crystal; system; functional; remark; net number of Ru atoms deposited per unit area per cycle at 100 °C [atoms/nm²]; net number of Ru atoms deposited per unit area per cycle at 200 °C [atoms/nm²]; net number of Ru atoms deposited per unit area per cycle at 300 °C [atoms/nm²]
RuCp2–O2–NH3 thermal Ru ALD process on Ru(0001); doses: 10 Pa for 2 s then 100 Pa for 10 s then 100 Pa for 10 s, with 5 s purges; a mean-field microkinetic model on RPBE//rev-vdW-DF2 (worse than guessing on published processes); "this model missed its lab check; the model has no sink for the precursor's carbon, so any that stays limits growth; no growth of Ru, with solid RuO2 favoured; that may be false, as this functional puts deposition too far uphill"; 0.00; 0.00; -0.0095